Calculated properties

TiNb3C2 [Cm, No. 8] was studied in PBEsol, where its average of the 3 shortest interatomic distances from the Ti site equals 2.135 angstrom.